Within r2SCAN, an O atom (bonded to 2 In and 1 Ga; to 3 In and 1 Ga without the defect; 2.80 Å from the defect) at interstitial H (charge -1; as H on metal; nearest metals In at 1.7 Å, Ga at 1.9 Å, Ga at 2.9 Å, In at 3.4 Å and In at 3.5 Å) in amorphous InGaZnO4 (remark: not checked against measurements; a learned potential made the glass; usually not the lowest form at this charge; without the cell's charged background, about 0.2 eV higher per unit of positive charge; with the core hole its sign may differ) is found to have an initial-state O 1s core-level shift (CLS) from the mean O binding energy in the defect-free film of 0.06 eV and an initial-state ΔBE(O 1s) vs. the same atom without the defect of -0.40 eV.